DFT results

- ordered MoSe₁.₅Te₀.₅ in P3m1, (0001)-plane biaxial strain: +1.5%, cell clamped out of plane: DFT (r2SCAN) directionally averaged hole effective mass (harmonic mean) 0.961 m₀